{"formula": "PtIrBaO6", "sg": "P312", "case": "(11-20)-oriented surface, 10.6-Å-thick slab", "xc": "r²SCAN", "ionisation energy [eV]": 5.67}
{"formula": "WNb4C2N3", "sg": "P3m1", "xc": "r²SCAN", "D(E) averaged from about 0.4 eV below to about 0.4 eV above EF [states/eV per atom]": 0.319}
{"formula": "TiZrHf2O8", "sg": "P-42m", "case": "Nb_Ti defect, substitution level 1/4", "xc": "GW (G₀W₀@r²SCAN)", "calculated max. energy gap near EF [eV]": 3.193, "calculated E_gap (HOMO-LUMO) [eV]": 2.165}
{"formula": "BiAgRb2Cl6", "sg": "I4/m", "case": "(100)-oriented surface, 11.0-Å-thick slab", "xc": "HSE", "⟨dNN⟩ [Å]": 2.746, "slab thickness between the outermost nuclei [Å]": 10.22, "separation of the closest pair of atoms [Å]": 2.460}